Computed values

MgV2O3 in Immm
functional: r2SCAN+U
shear modulus: 109 GPa
Young's modulus: 272 GPa

LaNi6Cr7O18 (lanthanum nickel chromium oxide) in R-3, rhombohedral, (21-31) surface
functional: DFT-r2SCAN
surface energy: 1.8 J/m2

TbInSiO5 in P-1, triclinic
functional: r2SCAN+rVV10
formation energy: -3.0 eV/atom

ordered Be2GaGe1.5Si0.5N5 in P21, monoclinic
functional: r2SCANh
calculated least direct gap: 4.70 eV
density: 4.97 g/cm³

Ge2WO7 in P-1, triclinic
functional: r2SCAN+rVV10
density: 7.35 g/cm³
energy above competing phases: 55 meV/atom
cohesive energy: 5.67 eV/atom

PbSc2O2 (lead scandium oxide) in I4/mmm, tetragonal
functional: DFT-r2SCAN
magnetic moment: 0.0 μB/atom

SrY2Se4 (strontium yttrium selenide) in P2/c, monoclinic
functional: DFT-r2SCAN
volume: 31 Å³/atom

chromium thiobromide in P-3m1, trigonal
functional: DFT-HSE06
calculated least direct gap: 2.52 eV
observed: CrSBr (FeOCl type, Pmmn): band gap 1.5 eV (electronic gap, approximate)